First-principles data

1. bare NiSi(010), in the setting Pnma, whose b is the shortest axis, surface Ni atom (bonded to H and 4 Si, and to Si of the adsorbate; 0.1 Å above the adsorbate-free surface's top heavy atom) beside reacted trisilylamine (split into H7NSi3 (on Ni and Si), H (on Si) and H (on Ni)), coverage 0.89 per nm²: PBEsol ΔSCF on r2SCAN+rVV10 geometries (remark: its lab check passed, but had no case like this; the thin slab distorts; the surface is metastable, as it has a lower form; other products may be lower) Ni 2p3/2 chemical shift referenced to the substrate's own Ni 2p3/2 line -0.47 eV